Calculated properties

compound  symmetry  system  method  remark  result
Ca1 Cs1 H4 Rb1  #63  -  AK13  -  hole mass (harmonic mean over directions) 2.924 m_e
Hf1 Se3 Tl2  #11  freestanding sheet, 1 layer  r2SCAN meta-GGA  -  hole mass (harmonic mean over directions) 0.404 m_e
Bi2 Cu3 O6 Y1  #12  -  DFT-LDA  doubtful  hole mass (harmonic mean over directions) 1.308 m_e
Br6 Cr1 Cs2 Li1  #164  -  vdW-DF2  doubtful  hole mass (harmonic mean over directions) 3.530 m_e
Cs2 Sn1 Te4 Zn2  #12  -  r2SCAN meta-GGA  -  hole mass (harmonic mean over directions) 0.776 m_e
BaMgS2  Pmmn  -  r2SCAN meta-GGA  -  hole mass (harmonic mean over directions) 0.633 m_e
Sr4PbS5  I4/m  -  DFT (PBEsol)  -  hole mass (harmonic mean over directions) 0.412 m_e; shear modulus (Hill average) 32.77 GPa; Young's modulus (Hill average) 81.94 GPa; elastic constant C11 115.6 GPa; elastic constant C12 29.54 GPa
InAl4Sb5  I-4m2  -  DFT (PBEsol)  -  hole mass (harmonic mean over directions) 0.150 m_e; shear modulus (Hill average) 27.10 GPa; Young's modulus (Hill average) 69.17 GPa; elastic constant C11 93.03 GPa; elastic constant C12 22.94 GPa
Cd1 Pb3 S1 Se3  #44  freestanding sheet, 2 layers  r2SCAN+rVV10  -  hole mass (harmonic mean over directions) 0.218 m_e
Ba2SnSiS6  C2  -  mTASK  -  hole mass (harmonic mean over directions) 1.567 m_e; median energy of the optical transitions 8.530 eV
Hg1 Se2 Tl2  #55  -  DFT (PBEsol)  -  hole mass (harmonic mean over directions) 0.965 m_e; shear modulus (Hill average) 6.80 GPa; Young's modulus (Hill average) 18.28 GPa; Poisson's ratio (Hill average) 0.344; longitudinal speed of sound in a polycrystal 1.807 km/s; transverse speed of sound in a polycrystal 0.882 km/s
S1 Se1 Sn1  #12  freestanding sheet, 2 layers  r2SCAN+D3(BJ)-ATM  -  hole mass (harmonic mean over directions) 0.378 m_e
Al4 As1 Cd1 P3 S1  #6  -  PBEsol+D3(BJ)  -  hole mass (harmonic mean over directions) 0.378 m_e
Cd1 Ge1 Hg1 P4 Si1  #82  -  BEEF-vdW  -  hole mass (harmonic mean over directions) 0.190 m_e; energy of mixing from Cd2GeSiP4 and Hg2GeSiP4 in the I-4 structure 0.035 meV/atom
HfTiSe4  Pc  -  r2SCAN meta-GGA  -  hole mass (harmonic mean over directions) 0.332 m_e; energy of mixing from HfSe2 and TiSe2 in the Pca21 structure 10.67 meV/atom
CsLiCdO2  C2/m  -  vdW-DF-C09  -  hole mass (harmonic mean over directions) 2.063 m_e
Al2 As2 Ga2 In1 P3  #8  -  DFT (PBEsol)  -  hole mass (harmonic mean over directions) 0.209 m_e; energy of mixing from InAl4P3As2 and InGa4P3As2 in the Imm2 structure 2.773 meV/atom
Ca2 Mg1 S3  #164  -  PBEsol+D3(BJ)  -  hole mass (harmonic mean over directions) 0.512 m_e
Br2 O2 Pb4 S1  #12  freestanding sheet, 2 layers  rVV10  -  hole mass (harmonic mean over directions) 1.200 m_e
C1 N2 Zn1  #122  -  DFT (PBEsol)  doubtful  hole mass (harmonic mean over directions) 1.988 m_e
NiCl2  P63mc  sheet, 2 layers  DFT-LDA  -  hole mass (harmonic mean over directions) 0.804 m_e; largest spin moment on one atom 1.354 μB
Cd4 Hg1 S2 Se1 Te2  #8  -  r2SCAN meta-GGA  -  hole mass (harmonic mean over directions) 0.193 m_e; energy of mixing from Cd4HgS2Se3 and Cd4HgS2Te3 in the Cm structure -0.663 meV/atom
Ag3 Cd2 Cu1 I8  #5  -  HLE16  -  hole mass (harmonic mean over directions) 1.442 m_e
In4AlP5  I-4m2  -  r2SCAN meta-GGA  -  hole mass (harmonic mean over directions) 0.222 m_e
Ba2SrMg3O6  C2  -  mBEEF  doubtful  hole mass (harmonic mean over directions) 3.508 m_e
Mg2Hf3TiO10  Cm  -  r2SCAN meta-GGA  -  hole mass (harmonic mean over directions) 1.088 m_e; energy of mixing from MgTi2O5 and MgHf2O5 in the Cmcm structure 9.817 meV/atom
As4 Ca3 In2  #12  -  r2SCAN meta-GGA  doubtful  hole mass (harmonic mean over directions) 0.289 m_e
Br1 Cl3 Co4 Se4  #1  -  SCAN+rVV10  doubtful  hole mass (harmonic mean over directions) 2.000 m_e
Hf2 Ni1 Pt1 Si2  #160  -  r2SCAN+rVV10  -  hole mass (harmonic mean over directions) 0.639 m_e
As1 Bi1 Br4 Sb2 Sr8  #6  -  vdW-DF-cx  -  hole mass (harmonic mean over directions) 0.519 m_e
As4 Cd1 Ge1 Si1 Zn1  #82  -  HLE16  -  hole mass (harmonic mean over directions) 0.165 m_e
Ge4 O1 Se7  #1  -  r2SCAN meta-GGA  -  hole mass (harmonic mean over directions) 0.612 m_e; energy of mixing from GeO2 and GeSe2 in the P41212 structure 42.42 meV/atom